Simulation summary

With HSE06, we obtain for CuKSTe2Zr (Cmcm, orthorhombic) a calculated bandgap energy of 0.30 eV. Calculations on LiO12P4Y (C2/c, monoclinic) with HSE06 yield a calculated bandgap energy of 8.13 eV. With HSE06, we obtain for As4IrRh3Sr2 (P-4m2, tetragonal) a calculated bandgap energy of 0.00 eV. Calculations on C15H13N3O4 (P21, monoclinic) with HSE06 yield a calculated bandgap energy of 2.54 eV.